DFT results

crystal, symmetry, system, functional, remark, ¹⁷O quadrupolar coupling constant CQ [MHz], spin density integrated over the atom's Voronoi cell [electrons]
monoclinic hafnium(IV) oxide, "P21/c, #14", "Si–Ti defect pair (Si_Hf–Ti_Hf), charge -1, spin 1/2, about C1 symmetry, nucleus: O with 1 Ti at 2.01 Å and 2 Hf at 2.06 to 2.10 Å, 2.01 Å from the atom with the most spin", r²SCAN on HSE06 geometries, -, -1.06, 0.010
alpha-aluminum(III) oxide, -, "Ga–H defect pair (Ga_Al–H_i), charge 0, spin 1/2, about C3 symmetry, nucleus: O with 3 Al at 1.85 to 1.95 Å, 1 Ga at 1.93 Å and 1 H at 2.07 Å, 2.07 Å from the atom with the most spin, mean of 3 alike", r²SCAN on HSE06 geometries, this charge is never the stable one, 2.53, 0.062
monoclinic gallium sesquioxide, -, "Hf–Mg defect pair (Hf_Ga–Mg_Ga), charge +1, spin 1/2, on the Ga site with 6 O at a mean 2.00 Å and the Ga site with 6 O at a mean 2.00 Å, about C1 symmetry, nucleus: O with 3 Ga at 1.85 to 1.93 Å, 2.75 Å from the atom with the most spin", r²SCAN on HSE06 geometries, -, 6.15, 0.050